1. L10 CuNi [P4/mmm, No. 123]: DFT (PBEsol) Fermi velocity averaged over the Fermi surface 2.520 10⁵ m/s
2. NiAs-type manganese monotelluride, -1% equibiaxial strain in (0001): DFT (LDA) Fermi velocity averaged over the Fermi surface 3.025 10⁵ m/s, maximum local spin moment 4.041 μB [expt.: unstrained MnTe (NiAs type, P63/mmc): ordered moment = 5 μB (for Mn)]
3. hafnium(III) nitride [P6₃/mmc, No. 194], under uniaxial strain of -1.2% in the [0001] direction: DFT (PBEsol) (remark: doubtful) Fermi velocity averaged over the Fermi surface 5.091 10⁵ m/s
4. PbSi [P6₃/mmc, No. 194]: DFT (PBEsol) (remark: doubtful) Fermi velocity averaged over the Fermi surface 8.731 10⁵ m/s
5. Bi₂GaTl [P4/mmm, No. 123], under uniaxial strain of -1.6% in the [100] direction: LAK (remark: doubtful) Fermi velocity averaged over the Fermi surface 6.313 10⁵ m/s, strain energy per atom 0.743 meV atom⁻¹
6. CuSnO2 [P4mm]: PBE+D3(BJ) Fermi velocity averaged over the Fermi surface 3.593 10⁵ m/s
7. RuAl [Pm-3m], on the lattice of NiAl: DFT (PBE) (remark: doubtful) Fermi velocity averaged over the Fermi surface 6.328 10⁵ m/s
8. SnTi₃ [Pm3̄m, No. 221]: DFT (r2SCAN) (remark: doubtful) Fermi velocity averaged over the Fermi surface 1.918 10⁵ m/s
9. rocksalt nickel monohydride: AM05 Fermi velocity averaged over the Fermi surface 4.299 10⁵ m/s, Hill-averaged shear modulus GH 82.47 GPa, E_Hill 220.4 GPa, C11 329.9 GPa, C12 171.2 GPa, C44 84.61 GPa
10. Ga3Li [Pm-3m], -1.6% biaxial strain in the (111) plane: DFT (PBE) (remark: doubtful) Fermi velocity averaged over the Fermi surface 11.65 10⁵ m/s
11. HfMgZr₂ [Pmm2, No. 25], P = 4 GPa: DFT (PBEsol) (remark: doubtful) Fermi velocity averaged over the Fermi surface 2.119 10⁵ m/s
12. WNb2 [P-3m1], +1% biaxial strain in the (0001) plane, other dimensions held: DFT (PBE) (remark: doubtful) Fermi velocity averaged over the Fermi surface 4.598 10⁵ m/s
13. AgAuCuBi [P3m1], on the lattice of AgAuCuSn: DFT (LDA) (remark: doubtful) Fermi velocity averaged over the Fermi surface 9.890 10⁵ m/s
14. HfMoN₂ [P3̄m1, No. 164], under uniaxial strain of +1.5% in the [11̄00] direction: optB88-vdW (remark: doubtful) Fermi velocity averaged over the Fermi surface 3.346 10⁵ m/s
15. B2 CaPd: DFT (LDA) (remark: doubtful) Fermi velocity averaged over the Fermi surface 4.173 10⁵ m/s
16. ZrTiSi2 [Pmm2], at 10 GPa: DFT (PBE) (remark: doubtful) Fermi velocity averaged over the Fermi surface 4.875 10⁵ m/s
17. rubidium triiodide [I4/mmm, No. 139]: DFT (PBEsol) Fermi velocity averaged over the Fermi surface 4.825 10⁵ m/s
18. ordered Hf₀.₅Ti₀.₅N [P6̄m2, No. 187]: rVV10 (remark: doubtful) Fermi velocity averaged over the Fermi surface 3.983 10⁵ m/s
19. AgAl₃ [P4/mmm, No. 123]: PW91 (remark: doubtful) Fermi velocity averaged over the Fermi surface 9.181 10⁵ m/s
20. europium monotelluride [Fm3̄m, No. 225]: DFT (LDA) Fermi velocity averaged over the Fermi surface 1.591 10⁵ m/s, maximum local spin moment 6.765 μB [expt.: ordered moment = 6.94 μB (NaCl type, for Eu, extrapolated to 0 K)]
21. hcp elemental magnesium: DFT (LDA) (remark: doubtful) Fermi velocity averaged over the Fermi surface 10.49 10⁵ m/s
22. CrHfN₂ [P6̄m2, No. 187]: DFT (PBEsol) Fermi velocity averaged over the Fermi surface 1.636 10⁵ m/s
23. zirconium(III) nitride [P6₃/mmc, No. 194], under biaxial strain of -1.5% in the (0001) plane, other dimensions fixed: WC (remark: doubtful) Fermi velocity averaged over the Fermi surface 4.748 10⁵ m/s
24. Pt₃V [Pm3̄m, No. 221], -0.5% equibiaxial strain in (111): WC (remark: doubtful) Fermi velocity averaged over the Fermi surface 2.566 10⁵ m/s